DFT results

When the surface reaction C2H5_ads → C2H4_ads + H_ads on single-crystal Ru(0001) is calculated with RPBE//rev-vdW-DF2 (remark: not checked against measurements), the reaction energy (each species adsorbed separately) is -0.21 eV.
We ran RPBE//r2SCAN+rVV10 on the reaction phenol → C6H5O* + H* (by C-H scission) on bare Mo(110) slab (1.12 nm² periodic slab model) (remark: not checked against measurements) and found that its reaction energy (from the separated reactants to the adsorbed products) is -0.79 eV.